Compound & Symmetry & Method & Result \\
\hline
GeO$_6$TeTl$_2$ & R3, #146 & r²SCAN+rVV10 & Ge-site V$_{zz}$ 1.36 ×10²¹ V/m²; germanium electric field gradient (EFG) asymmetry parameter 0.00; magnitude of e²qQ/h at the Ge site 6.46 MHz; highest pure quadrupole resonance frequency of germanium 1.08 MHz; Te-site V$_{zz}$ 3.49 ×10²¹ V/m²; tellurium electric field gradient (EFG) asymmetry parameter 0.00 \\
Rb2KAlH6 & No. 225 & r²SCAN & Rb-site V$_{zz}$ 0.00 ×10²¹ V/m²; K-site V$_{zz}$ 0.00 ×10²¹ V/m²; Al-site V$_{zz}$ 0.00 ×10²¹ V/m²; H-site V$_{zz}$ 0.64 ×10²¹ V/m²; hydrogen electric field gradient (EFG) asymmetry parameter 0.00; magnitude of e²qQ/h at the H site 0.044 MHz \\
Cu$_2$Si$_2$Ti & I4/mmm, #139 & r²SCAN & Ti-site V$_{zz}$ 1.92 ×10²¹ V/m²; titanium electric field gradient (EFG) asymmetry parameter 0.00; magnitude of e²qQ/h at the Ti site 11.5 MHz; highest pure quadrupole resonance frequency of titanium 2.46 MHz; Cu-site V$_{zz}$ 0.74 ×10²¹ V/m²; copper electric field gradient (EFG) asymmetry parameter 0.00 \\
Cu$_2$HfSSeTe & C2/m, #12 & r²SCAN & Se-site V$_{zz}$ -12.7 ×10²¹ V/m²; selenium electric field gradient (EFG) asymmetry parameter 0.39; S-site V$_{zz}$ 4.19 ×10²¹ V/m²; sulfur electric field gradient (EFG) asymmetry parameter 0.41; magnitude of e²qQ/h at the S site 7.02 MHz; highest pure quadrupole resonance frequency of sulfur 3.61 MHz \\
Fe$_3$Ti$_2$Zn & P6$_3$/mmc, #194 & r²SCAN & Ti-site V$_{zz}$ -0.72 ×10²¹ V/m²; titanium electric field gradient (EFG) asymmetry parameter 0.00; magnitude of e²qQ/h at the Ti site 4.29 MHz; highest pure quadrupole resonance frequency of titanium 0.920 MHz; Fe-site V$_{zz}$ -5.88 ×10²¹ V/m²; iron electric field gradient (EFG) asymmetry parameter 0.38 \\
C$_{12}$H$_8$ClNO$_5$S & P$\bar{1}$, #2 & r²SCAN+rVV10 & N-site V$_{zz}$ -2.30 ×10²¹ V/m²; nitrogen electric field gradient (EFG) asymmetry parameter 0.09; magnitude of e²qQ/h at the N site 1.14 MHz; highest pure quadrupole resonance frequency of nitrogen 0.879 MHz; S-site V$_{zz}$ 7.99 ×10²¹ V/m²; sulfur electric field gradient (EFG) asymmetry parameter 0.07 \\
CCo$_2$CrZn & P4/mmm, #123 & r²SCAN & C-site V$_{zz}$ -0.67 ×10²¹ V/m²; carbon electric field gradient (EFG) asymmetry parameter 0.00 \\
Cs$_3$NaS$_8$U$_3$ & R$\bar{3}$m, #166 & r²SCAN+rVV10 & Cs-site V$_{zz}$ -13.5 ×10²¹ V/m²; cesium electric field gradient (EFG) asymmetry parameter 0.72; magnitude of e²qQ/h at the Cs site 1.12 MHz; highest pure quadrupole resonance frequency of cesium 0.226 MHz; Na-site V$_{zz}$ 0.43 ×10²¹ V/m²; sodium electric field gradient (EFG) asymmetry parameter 0.00 \\
CuIr$_2$Y$_4$ & R$\bar{3}$m, #166 & r²SCAN & Cu-site V$_{zz}$ 0.08 ×10²¹ V/m²; copper electric field gradient (EFG) asymmetry parameter 0.00; magnitude of e²qQ/h at the Cu site 0.407 MHz; highest pure quadrupole resonance frequency of copper 0.204 MHz \\
BMg$_2$Ni$_6$ & Fm$\bar{3}$m, #225 & r²SCAN & Mg-site V$_{zz}$ 0.00 ×10²¹ V/m²; Ni-site V$_{zz}$ 0.37 ×10²¹ V/m²; nickel electric field gradient (EFG) asymmetry parameter 0.00; magnitude of e²qQ/h at the Ni site 1.46 MHz; highest pure quadrupole resonance frequency of nickel 0.731 MHz; B-site V$_{zz}$ 0.00 ×10²¹ V/m² \\
AgSi$_2$Y$_5$ & I4/mcm, #140 & r²SCAN & Ag-site V$_{zz}$ -6.06 ×10²¹ V/m²; silver electric field gradient (EFG) asymmetry parameter 0.00; Si-site V$_{zz}$ 2.77 ×10²¹ V/m²; silicon electric field gradient (EFG) asymmetry parameter 0.48 \\
AsN$_4$Sr$_8$ & C2/m, #12 & r²SCAN+rVV10 & As-site V$_{zz}$ -17.1 ×10²¹ V/m²; arsenic electric field gradient (EFG) asymmetry parameter 0.05; magnitude of e²qQ/h at the As site 128 MHz; highest pure quadrupole resonance frequency of arsenic 64.2 MHz \\
AlCa$_4$Ga$_2$ & R$\bar{3}$m, #166 & r²SCAN & Ga-site V$_{zz}$ -0.71 ×10²¹ V/m²; gallium electric field gradient (EFG) asymmetry parameter 0.00; magnitude of e²qQ/h at the Ga site 2.94 MHz; highest pure quadrupole resonance frequency of gallium 1.47 MHz; Al-site V$_{zz}$ -0.09 ×10²¹ V/m²; aluminum electric field gradient (EFG) asymmetry parameter 0.00 \\
MnRh$_5$ & Amm2, #38 & r²SCAN & Mn-site V$_{zz}$ 1.63 ×10²¹ V/m²; manganese electric field gradient (EFG) asymmetry parameter 0.03; magnitude of e²qQ/h at the Mn site 13.0 MHz; highest pure quadrupole resonance frequency of manganese 3.91 MHz \\
CPRu$_2$Sm & Cmcm, #63 & r²SCAN & Ru-site V$_{zz}$ 4.92 ×10²¹ V/m²; ruthenium electric field gradient (EFG) asymmetry parameter 0.85; magnitude of e²qQ/h at the Ru site 54.7 MHz; highest pure quadrupole resonance frequency of ruthenium 14.8 MHz; C-site V$_{zz}$ -2.86 ×10²¹ V/m²; carbon electric field gradient (EFG) asymmetry parameter 0.36 \\
Br$_2$ClCsLi$_2$ & Cmcm, #63 & r²SCAN+rVV10 & Cs-site V$_{zz}$ 3.93 ×10²¹ V/m²; cesium electric field gradient (EFG) asymmetry parameter 0.26; magnitude of e²qQ/h at the Cs site 0.326 MHz; highest pure quadrupole resonance frequency of cesium 0.069 MHz; Li-site V$_{zz}$ 0.061 ×10²¹ V/m²; lithium electric field gradient (EFG) asymmetry parameter 0.59 \\
Br$_6$CaMnTl & P$\bar{3}$, #147 & r²SCAN+U+rVV10 & Ca-site V$_{zz}$ 0.67 ×10²¹ V/m²; calcium electric field gradient (EFG) asymmetry parameter 0.00; magnitude of e²qQ/h at the Ca site 0.659 MHz; highest pure quadrupole resonance frequency of calcium 0.141 MHz; Mn-site V$_{zz}$ 1.69 ×10²¹ V/m²; manganese electric field gradient (EFG) asymmetry parameter 0.00 \\
CrFe$_2$Ir & I$\bar{4}$m2, #119 & r²SCAN & Cr-site V$_{zz}$ -2.17 ×10²¹ V/m²; chromium electric field gradient (EFG) asymmetry parameter 0.00; magnitude of e²qQ/h at the Cr site 7.85 MHz; highest pure quadrupole resonance frequency of chromium 3.93 MHz \\
Sr2AlSi2 & C2/m & r²SCAN & Al-site V$_{zz}$ 0.79 ×10²¹ V/m²; aluminum electric field gradient (EFG) asymmetry parameter 0.40; magnitude of e²qQ/h at the Al site 2.79 MHz; highest pure quadrupole resonance frequency of aluminum 0.813 MHz \\
Ca$_5$Mg & Cmmm, #65 & r²SCAN & Mg-site V$_{zz}$ 0.04 ×10²¹ V/m²; magnesium electric field gradient (EFG) asymmetry parameter 0.13; magnitude of e²qQ/h at the Mg site 0.210 MHz; highest pure quadrupole resonance frequency of magnesium 0.063 MHz \\
Ga$_2$InRuSc$_4$ & R$\bar{3}$m, #166 & r²SCAN & Ru-site V$_{zz}$ 5.85 ×10²¹ V/m²; ruthenium electric field gradient (EFG) asymmetry parameter 0.00; magnitude of e²qQ/h at the Ru site 65.1 MHz; highest pure quadrupole resonance frequency of ruthenium 19.5 MHz; In-site V$_{zz}$ -4.69 ×10²¹ V/m²; indium electric field gradient (EFG) asymmetry parameter 0.00 \\
Au$_5$Pd$_2$Y & Pbam, #55 & r²SCAN & Y-site V$_{zz}$ -3.43 ×10²¹ V/m²; yttrium electric field gradient (EFG) asymmetry parameter 0.83; Pd-site V$_{zz}$ -3.09 ×10²¹ V/m²; palladium electric field gradient (EFG) asymmetry parameter 0.07; magnitude of e²qQ/h at the Pd site 49.3 MHz; highest pure quadrupole resonance frequency of palladium 14.8 MHz \\
HISeSr & P6$_3$mc, #186 & r²SCAN+rVV10 & Sr-site V$_{zz}$ 5.36 ×10²¹ V/m²; strontium electric field gradient (EFG) asymmetry parameter 0.00; magnitude of e²qQ/h at the Sr site 39.5 MHz; highest pure quadrupole resonance frequency of strontium 6.58 MHz; H-site V$_{zz}$ 1.81 ×10²¹ V/m²; hydrogen electric field gradient (EFG) asymmetry parameter 0.00 \\
τ-boride B$_6$Co$_{21}$Zr$_2$ & - & r²SCAN & Zr-site V$_{zz}$ 0.00 ×10²¹ V/m²; B-site V$_{zz}$ 0.31 ×10²¹ V/m²; boron electric field gradient (EFG) asymmetry parameter 0.00; magnitude of e²qQ/h at the B site 0.304 MHz; highest pure quadrupole resonance frequency of boron 0.152 MHz \\
Zr2Ga3 & Fdd2 & r²SCAN & Zr-site V$_{zz}$ -1.85 ×10²¹ V/m²; zirconium electric field gradient (EFG) asymmetry parameter 0.87; magnitude of e²qQ/h at the Zr site 7.85 MHz; highest pure quadrupole resonance frequency of zirconium 2.12 MHz \\
AgCeCl$_8$K$_2$ & P$\bar{1}$, #2 & r²SCAN+rVV10 & K-site V$_{zz}$ 0.94 ×10²¹ V/m²; potassium electric field gradient (EFG) asymmetry parameter 0.28; magnitude of e²qQ/h at the K site 1.36 MHz; highest pure quadrupole resonance frequency of potassium 0.691 MHz; Ag-site V$_{zz}$ 4.37 ×10²¹ V/m²; silver electric field gradient (EFG) asymmetry parameter 0.52 \\
AgAsBr$_4$ & C2/c, #15 & r²SCAN+rVV10 & Ag-site V$_{zz}$ 5.06 ×10²¹ V/m²; silver electric field gradient (EFG) asymmetry parameter 0.23; As-site V$_{zz}$ -5.04 ×10²¹ V/m²; arsenic electric field gradient (EFG) asymmetry parameter 0.49; magnitude of e²qQ/h at the As site 37.9 MHz; highest pure quadrupole resonance frequency of arsenic 19.7 MHz \\
Ag$_2$BaGaSe$_4$ & I222, #23 & r²SCAN+rVV10 & Ag-site V$_{zz}$ -7.69 ×10²¹ V/m²; silver electric field gradient (EFG) asymmetry parameter 0.97; Ba-site V$_{zz}$ -2.21 ×10²¹ V/m²; barium electric field gradient (EFG) asymmetry parameter 0.20; magnitude of e²qQ/h at the Ba site 12.6 MHz; highest pure quadrupole resonance frequency of barium 6.34 MHz \\
silver titanyl phosphate & C2/c, #15 & r²SCAN & Ag-site V$_{zz}$ -7.38 ×10²¹ V/m²; silver electric field gradient (EFG) asymmetry parameter 0.99; Ti-site V$_{zz}$ -11.7 ×10²¹ V/m²; titanium electric field gradient (EFG) asymmetry parameter 0.33; magnitude of e²qQ/h at the Ti site 69.7 MHz; highest pure quadrupole resonance frequency of titanium 14.8 MHz \\
BrIInRb & P4/mmm, #123 & r²SCAN+rVV10 & Rb-site V$_{zz}$ 0.178 ×10²¹ V/m²; rubidium electric field gradient (EFG) asymmetry parameter 0.00; magnitude of e²qQ/h at the Rb site 0.575 MHz; highest pure quadrupole resonance frequency of rubidium 0.288 MHz; In-site V$_{zz}$ -4.78 ×10²¹ V/m²; indium electric field gradient (EFG) asymmetry parameter 0.00 \\
C5H3ClCuN2O2 & Pbcm & r²SCAN+rVV10 & Cl-site V$_{zz}$ 5.70 ×10²¹ V/m²; chlorine electric field gradient (EFG) asymmetry parameter 0.39; magnitude of e²qQ/h at the Cl site 11.3 MHz; highest pure quadrupole resonance frequency of chlorine 5.77 MHz \\
GeRbS$_3$Tl & C2/m, #12 & r²SCAN+rVV10 & Rb-site V$_{zz}$ 3.09 ×10²¹ V/m²; rubidium electric field gradient (EFG) asymmetry parameter 0.18; magnitude of e²qQ/h at the Rb site 9.98 MHz; highest pure quadrupole resonance frequency of rubidium 5.02 MHz; Tl-site V$_{zz}$ -11.6 ×10²¹ V/m²; thallium electric field gradient (EFG) asymmetry parameter 0.23 \\